{"compound": "Mg7Ge9O24", "space_group": "P2", "system": "neutral Ge vacancy", "method": "DFT-r2SCAN", "change of the net moment by a vacancy [μB]": 0.00}